When a shorted capacitor of polar (Pca21) Hf0.5Zr0.5O2 (001) between Mo(110) electrodes (8 cation planes thick, ordered alloy, bcc Mo strained to fit the film, abrupt single-domain model, polarization counted from cubic fluorite, with 1/6 O removed for each outermost cation at its top interface) is calculated with TASK on r²SCAN+rVV10 geometries (remark: not checked against measurements; such voltages were far off in lab checks, mostly with the wrong sign), the built-in voltage (top electron barrier minus bottom, at zero displacement field) is 0.06 V.